Calculated properties

At the DFT-r2SCAN level, Cr4RuPt (F-43m) shows a stiffness coefficient c11 of 438 GPa, a stiffness coefficient c12 of 204 GPa and a stiffness coefficient c44 of 151 GPa. According to r2SCAN shifted to the HSE06 gap, GePN3 (P21) has a lowest photon energy with direct absorption coefficient α_dir ≥ 1 μm⁻¹ of 5.53 eV, a computed onset–gap separation (E_onset − E_gap) of 0.05 eV, a lowest photon energy with direct absorption coefficient α_dir ≥ 10 μm⁻¹ of 5.96 eV, an α_dir(589 nm) of 0.00 per μm and a theoretical maximum power conversion efficiency of a 0.5 μm thick solar cell from direct absorption of 0.0 %. According to DFT-HSE06, orthorhombic RbMoO6I (#33) has a computed minimum vertical gap between the valence and conduction bands of 3.76 eV, a computed energy gap including spin-orbit interaction of 3.75 eV and a computed direct band gap with SOC of 3.75 eV. Experiment gives RbMoO6I (Pna21) a band gap of 3.1 eV (approximate). According to DFT-HSE06, Cu2FeGeS4 (I-4) has a computed minimum vertical gap between the valence and conduction bands of 1.93 eV. According to DFT-r2SCAN, UCu2Ge2 (I4/mmm) has an electronic density of states N(EF) with SO coupling of 0.42 per eV per atom. According to DFT-r2SCAN, orthorhombic intermetallic RhCu3Al6 (#58) has an absorption cross section per unit volume of a small sphere in water from 400 to 700 nm of 13 μm²/μm³ and an absorption cross section per unit volume of a small sphere in water from 700 to 1350 nm of 5.6 μm²/μm³. According to DFT-HSE06, triclinic zinc iron vanadium oxide (ZnFe2V3O11) (#2) has a computed E_gap of 1.1 eV. At the r2SCAN+rVV10 shifted to the HSE06 gap level, monoclinic ScCsGeS3 (#11) shows a computed onset–gap separation (E_onset − E_gap) of 0.10 eV, a lowest photon energy with direct absorption coefficient α_dir ≥ 10 μm⁻¹ of 2.63 eV, an α_dir(589 nm) of 3.6 per μm and a theoretical maximum power conversion efficiency of a 0.5 μm thick solar cell from direct absorption of 23.8 %. At the r2SCAN+rVV10 level, monoclinic rubidium potassium silver bromide (Rb3K2AgBr6) (#12) shows an average Bader volume of Rb of 29.1 Å³, an average Bader volume of K of 21.5 Å³, an average Bader volume of Ag of 22.5 Å³ and an average Bader volume of Br of 43.9 Å³. According to DFT-r2SCAN, monoclinic intermetallic Pd2Au5In4 (#10) has a spectral extent of optical hyperbolicity of 0.00 eV and an average interband contribution to Im(ε) in the 800–2500 nm range of 65. At the DFT-r2SCAN level, the 193Ir Mössbauer spectrum of LaIr2GaP (P4/nmm) shows a ⟨δ⟩ relative to Ir metal of 0.03 mm/s. According to DFT-r2SCAN, tetragonal vanadium gallium silicide (V5GaSi2) (#140) has a 4p orbital population per Ga atom (occupied states) of 2.6 and an occupied Ga 4p band center relative to the Fermi level of -3.46 eV. According to DFT-r2SCAN, rhombohedral Sc3Li3GeS8 (#166) has a computed E_gap of 0.4 eV. According to DFT-r2SCAN, Zr3Rh2PdZnIn2 (Amm2) has an unscreened intraband plasma energy of 3.04 eV, a minimum Drude plasma frequency over polarization directions of 2.09 eV, a position of the lowest plasmon resonance of 12.93 eV, a solar-weighted absorptance of an optically thick sample of 44 %, a daylight transmittance of a 10 nm film of 18 % and a spectral extent of optical hyperbolicity of 0.00 eV. According to DFT-r2SCAN, orthorhombic lanthanum copper aluminum sulfide (La2CuAlS5) (#36) has an energy above the ground-state hull of 41 meV atom⁻¹, an atomisation energy per atom of 5.14 eV per atom and a volumetric mass density of 4.60 g/cm^3. At the DFT-r2SCAN level, tetragonal intermetallic Y2PdGa10 (#139) shows an unscreened intraband plasma energy of 3.86 eV, a minimum Drude plasma frequency over polarization directions of 1.99 eV, a position of the lowest plasmon resonance of 14.15 eV, a −Re(ε)/Im(ε) at a wavelength of 633 nm of 0.08, a solar-weighted absorptance of an optically thick sample of 35 % and a daylight transmittance of a 10 nm film of 13 %. At the DFT-r2SCAN level, tetragonal intermetallic Ba2Al7Sn (#115) shows a shortest Al–Al bond length of 2.68 Å, a distance between the nearest aluminum and tin atoms of 2.78 Å and a distance between the nearest barium and aluminum atoms of 3.57 Å. According to r2SCAN+rVV10, triclinic copper rhodium chloride (CuRhCl4) (#2) has a distance between the nearest copper and chlorine atoms of 2.21 Å and a distance between the nearest rhodium and chlorine atoms of 2.33 Å. At the r2SCAN+rVV10 level, monoclinic strontium calcium magnesium selenide (Sr2CaMgSe4) (#10) shows a hole effective mass at 3° from the normal to the bc plane of 0.52 m₀ and a hole mass transverse to that direction of 0.94 m₀. According to r2SCAN+rVV10, triclinic Ra2Po3 (#2) has a shortest Po–Po bond length of 3.24 Å and a distance between the nearest radium and polonium atoms of 3.62 Å. At the DFT-r2SCAN level, orthorhombic Cm4NiRh3 (#25) shows a mean atomic volume of 21 Å^3/atom. At the DFT-r2SCAN level, Mg2Ni5Si4 (Fmmm) shows a L* (CIELAB colour) of 77, a CIELAB red-green coordinate a* of 0.00, a b* value of 5 and a C* of 6. According to DFT-r2SCAN, monoclinic AmPO4 (#14) has an enthalpy of formation of -3.0 eV per atom. At the DFT-r2SCAN level, cubic intermetallic MgHfIrCu (#216) shows a PDOS(EF) of hafnium 5d orbitals per eV per atom of Hf of 0.85, a PDOS(EF) of iridium 5d orbitals per eV per atom of Ir of 0.53 and a PDOS(EF) of copper 3d orbitals per eV per atom of Cu of 0.15.